4H-carborundum [P6_3mc], interstitial Au (Au_i), 4H polytype, charge 0, spin 1/2, about C1 symmetry, nucleus: C with 3 Si at 1.81 to 1.90 Å and 1 Au at 2.01 Å, 2.43 Å from the atom with the most spin
functional: r²SCAN on HSE06 geometries
remark: this charge is never the stable one; in a test radical the isotropic part was over 25% off the all-electron value
¹³C Fermi contact term a: 29.7 MHz
¹³C anisotropic hyperfine parameter b (A∥ = a + 2b): 7.65 MHz

cubic diamond (carbon), Si–C defect pair (Si_C–C_i), charge +1, spin 1/2, about Cs symmetry, nucleus: C with 4 C at 1.36 to 1.54 Å, 2.31 Å from the atom with the most spin
functional: r²SCAN on HSE06 geometries
remark: in a test radical the isotropic part was over 25% off the all-electron value
¹³C Fermi contact term a: 37.4 MHz
¹³C anisotropic hyperfine parameter b (A∥ = a + 2b): 3.46 MHz